Calculated properties

Q: What does transition-state theory on optB88-vdW//r2SCAN+rVV10 give for HfCl4 adsorbed on pristine Pt(111) (1.07 nm² periodic slab, gas held at 10 Pa) (remark: not checked against measurements; its electronic state is in doubt)?
A: The log10 θ$_{mol}$,eq (fractional, non-reactive) at 250 °C is -0.1.

Q: What does transition-state theory on rev-vdW-DF2//r2SCAN+rVV10 give for FC6H4NH2 adsorbed on amorphous Si$_{3}$N$_{4}$ film surface with NH$_{2}$ and NH site densities of 4.3 and 4.3 nm⁻², respectively (1.16 nm² periodic slab, gas held at 10 Pa) (remark: not checked against measurements; one patch of a glass that a learned potential made; the reference surface relaxed to a lower form; the slab has a lower form)?
A: The log10 θ$_{mol}$,eq (fractional, non-reactive) at 250 °C is -6.2.

Q: What does transition-state theory on rev-vdW-DF2//r2SCAN+rVV10 give for Mo(C6H6)2 adsorbed on amorphous SiO$_{2}$ film surface with an areal OH density of 4.1/nm² (1.45 nm² periodic slab, gas held at 10 Pa) (remark: not checked against measurements; a structure isn't fully relaxed; one patch of a glass that a learned potential made; the slab has a lower form)?
A: The log10 θ$_{mol}$,eq (fractional, non-reactive) at 250 °C is -4.8.

Q: What does transition-state theory on r2SCAN+rVV10 give for tricarbonyl(2,3-dimethylbutadiene)ruthenium adsorbed on pristine W(110) (1.13 nm² periodic slab, gas held at 10 Pa)?
A: The log10 θ$_{mol}$,eq (fractional, non-reactive) at 250 °C is 0.0.

Q: What does transition-state theory on rev-vdW-DF2//r2SCAN+rVV10 give for trimethylgallium adsorbed on a full inhibitor layer of (dimethylamino)trimethylsilane (bound by SiMe3(NMe2) + H* → SiC3H9* + C2H7N; 2.7 per nm²), less one molecule per cell, on amorphous Al$_{2}$O$_{3}$ film surface with an areal OH density of 7.2/nm² (1.11 nm² periodic slab, gas held at 10 Pa) (remark: not checked against measurements; one patch of a glass that a learned potential made; the slab has a lower form; with estimated vibrations)?
A: The log10 θ$_{mol}$,eq (fractional, non-reactive) at 250 °C is -5.5.

Task: estimate the transition-state theory on r2SCAN+rVV10 result for bis(ethylcyclopentadienyl)ruthenium adsorbed on a full inhibitor layer of acetylacetone (enol) (bound by Hacac → C5H7O2* + ½ H2; 3.3 per nm²), less one molecule per cell, on pristine Mo(110) (1.54 nm² periodic slab, gas held at 10 Pa) (remark: not checked against measurements; with estimated vibrations).
Answer: log10 θ$_{mol}$,eq (fractional, non-reactive) at 250 °C -7.0

Q: What does transition-state theory on rev-vdW-DF2//r2SCAN+rVV10 give for (1-ethyl-1,4-cyclohexadiene)(ethylbenzene)ruthenium adsorbed on a full inhibitor layer of acetylacetone (enol) (bound by Hacac → C5H7O2* + ½ H2; 2.5 per nm²), less one molecule per cell, on pristine Ru(0001) (1.57 nm² periodic slab, gas held at 10 Pa) (remark: not checked against measurements; with estimated vibrations)?
A: The log10 θ$_{mol}$,eq (fractional, non-reactive) at 250 °C is -6.2.

Q: What does transition-state theory on optB88-vdW//r2SCAN+rVV10 give for dicarbonyl(methylcyclopentadienyl)(nitrosyl)molybdenum adsorbed on a full inhibitor layer of bis(dimethylamino)dimethylsilane (bound by SiMe2(NMe2)2 → SiC4H12N* + C2H6N*; 1.1 per nm²) on bare (100) face of TiN (1.78 nm² periodic slab, gas held at 10 Pa) (remark: not checked against measurements; it binds more strongly between the inhibitors; with estimated vibrations)?
A: The log10 θ$_{mol}$,eq (fractional, non-reactive) at 250 °C is -3.2.

Q: What does transition-state theory on HSE06-D3(BJ)//r2SCAN+rVV10 give for methoxo(methyl)bis(methylcyclopentadienyl)hafnium adsorbed on amorphous MoO3 with 4.1 OH per nm² (a model of molybdenum's native oxide) (1.46 nm² cell, gas at 10 Pa) (remark: not checked against measurements; a lower, reacted state exists; an electron probably moves on adsorption; one patch of a glass that a learned potential made)?
A: The log10 θ$_{mol}$,eq (fractional, non-reactive) at 250 °C is -7.2.

Task: estimate the transition-state theory on rev-vdW-DF2//r2SCAN+rVV10 result for H2 adsorbed on hydroxylated monoclinic ZrO2(-111), with 4.5 bridging OH per nm², carrying the product of Mo(CO)6 → Mo(CO)5* + CO (1.33 nm² periodic slab, gas held at 10 Pa) (remark: not checked against measurements).
Answer: log10 θ$_{mol}$,eq (fractional, non-reactive) at 250 °C -8.3

Task: estimate the transition-state theory on r2SCAN+rVV10 result for MoCl5 adsorbed on non-crystalline RuO$_{2}$ skin on Ru(0001) carrying 3.8 OH groups per nm² (native oxide of ruthenium, modelled) (1.57 nm² periodic slab, gas held at 10 Pa) (remark: not checked against measurements; includes a change of the surface's moments; includes a rearrangement of the surface; one patch of a glass that a learned potential made).
Answer: log10 θ$_{mol}$,eq (fractional, non-reactive) at 250 °C 0.0

Q: What does transition-state theory on optB88-vdW//r2SCAN+rVV10 give for tricarbonyl(trimethylenemethane)ruthenium adsorbed on a full inhibitor layer of methanethiol (bound by MeSH → CH3S* + ½ H2; 6.1 per nm²), less one molecule per cell, on pristine Cu(111) (1.48 nm² periodic slab, gas held at 10 Pa) (remark: not checked against measurements; with estimated vibrations)?
A: The log10 θ$_{mol}$,eq (fractional, non-reactive) at 250 °C is -5.5.

Q: What does transition-state theory on rev-vdW-DF2//r2SCAN+rVV10 give for aniline adsorbed on AlN(0001), with NH2 on three in four of the top Al atoms and NH3 on the rest (1.00 nm² cell, gas at 10 Pa) (remark: not checked against measurements; the polar slab has an unscreened field)?
A: The log10 θ$_{mol}$,eq (fractional, non-reactive) at 250 °C is -7.9.

Task: estimate the transition-state theory on rev-vdW-DF2//r2SCAN+rVV10 result for HfCl4 adsorbed on a full inhibitor layer of pyridine (bound by pyridine → C5H4N* + H*; 3.8 per nm²), less one molecule per cell, on clean (001) surface of C54-type TiSi$_{2}$ (1.57 nm² periodic slab, gas held at 10 Pa) (remark: not checked against measurements; the slab has a lower form; with estimated vibrations).
Answer: log10 θ$_{mol}$,eq (fractional, non-reactive) at 250 °C -6.5

Task: estimate the transition-state theory on HSE06-D3(BJ)//r2SCAN+rVV10 result for H2 adsorbed on a full inhibitor layer of butylphosphonic acid (bound by BuPO3H2 + OH* → PC4H10O3* + H2O; 4.7 per nm²) on amorphous Ta$_{2}$O$_{5}$ film surface with an areal OH density of 4.7/nm² (1.27 nm² periodic slab, gas held at 10 Pa) (remark: r2SCAN+rVV10 missed its lab check on layers' densities and losses; one patch of a glass that a learned potential made; the reference surface relaxed to a lower form; the slab has a lower form).
Answer: log10 θ$_{mol}$,eq (fractional, non-reactive) at 250 °C -7.5

Q: What does transition-state theory on optB88-vdW//r2SCAN+rVV10 give for Si2H6 adsorbed on p(2×2) asymmetric-dimer structure of clean Si(100) (1.18 nm² periodic slab, gas held at 10 Pa) (remark: not checked against measurements)?
A: The log10 θ$_{mol}$,eq (fractional, non-reactive) at 250 °C is -5.7.